First-principles data

Task: estimate the r2SCAN, of the electrons alone, at long wavelengths result for CsCl-type TlBr.
Answer: birefringence 0.000 and refractive index 2.381
Experiment gives it a refractive index of 2.339 (cubic, at 10000 nm).

Task: estimate the r2SCAN, of the electrons alone, at long wavelengths result for anti-Ruddlesden-Popper Sr4Sb2O in I4/mmm.
Answer: birefringence 0.093 and refractive index 2.680

Task: estimate the r2SCAN, of the electrons alone, at long wavelengths result for LiY3SiS7 in P63.
Answer: birefringence 0.016 and refractive index 2.543

Q: What does r2SCAN, of the electrons alone give for PbI2 in P-62m?
A: The birefringence is 0.070 and the refractive index is 2.903.
Experiment gives PbI2 (P-3m1) a refractive index of 2.7.

Task: estimate the r2SCAN, of the electrons alone, at long wavelengths result for K2PdSeS in C2/m.
Answer: birefringence 1.011 and refractive index 2.371

Q: What does HSE06, of the electrons alone, at long wavelengths give for CsTl2BiF6 in Pmmm?
A: The birefringence is 0.051 and the refractive index is 1.729.

Task: estimate the HSE06, of the electrons alone, at long wavelengths result for BiBO3 in R3.
Answer: birefringence 0.080 and refractive index 1.952

Q: What does r2SCAN, of the electrons alone, at long wavelengths give for RbCaBr3 in Pnma?
A: The birefringence is 0.007 and the refractive index is 1.692.

Task: estimate the r2SCAN, of the electrons alone, at long wavelengths result for Sr3Ru(CN)4 in P1.
Answer: birefringence 0.456 and refractive index 2.268

Q: What does HSE06, of the electrons alone, at long wavelengths give for 3R-CuAlO2?
A: The birefringence is 0.260 and the refractive index is 2.136.

Task: estimate the r2SCAN, of the electrons alone result for RbBa2LuS4 in Cmmm.
Answer: birefringence 0.060 and refractive index 2.123

Q: What does HSE06, of the electrons alone, at long wavelengths give for AsPO4 in P21?
A: The birefringence is 0.222 and the refractive index is 1.755.

Task: estimate the r2SCAN, of the electrons alone result for cubic CsSrCl3.
Answer: birefringence 0.000 and refractive index 1.575

Q: What does r2SCAN, of the electrons alone, at long wavelengths give for ordered Na0.5Li0.5I in Pna21?
A: The birefringence is 0.013 and the refractive index is 1.670.

Q: What does r2SCAN, of the electrons alone, at long wavelengths give for monoclinic Rb2KLuF6?
A: The birefringence is 0.004 and the refractive index is 1.425.

Task: estimate the r2SCAN, of the electrons alone, at long wavelengths result for Na2SnF6 in Fddd.
Answer: birefringence 0.006 and refractive index 1.351

Task: estimate the HSE06, of the electrons alone, at long wavelengths result for LiAuTe in Cmcm.
Answer: birefringence 0.758 and refractive index 2.460

Q: What does r2SCAN, of the electrons alone, at long wavelengths give for K3SrB5O10 in P-1?
A: The birefringence is 0.045 and the refractive index is 1.561.

Task: estimate the r2SCAN, of the electrons alone, at long wavelengths result for matlockite-type CaBrF.
Answer: birefringence 0.070 and refractive index 1.761

Task: estimate the r2SCAN, of the electrons alone result for SnBrF in Cmcm.
Answer: birefringence 1.283 and refractive index 2.461

Q: What does r2SCAN, of the electrons alone, at long wavelengths give for Rb2AuAs in Cmcm?
A: The birefringence is 0.638 and the refractive index is 2.480.

Task: estimate the r2SCAN, of the electrons alone, at long wavelengths result for BiSn2Se3Br in Cm.
Answer: birefringence 0.976 and refractive index 3.645

Q: What does r2SCAN, of the electrons alone, at long wavelengths give for LiBe2F5 in P21?
A: The birefringence is 0.002 and the refractive index is 1.342.

Q: What does r2SCAN, of the electrons alone, at long wavelengths give for CsK2Au3Sb2 in R-3m?
A: The birefringence is 0.290 and the refractive index is 2.986.